1. CrSeO6 (Pmma): PET-OMat-S (machine-learned potential) atomic volume 15.9 Å^3/atom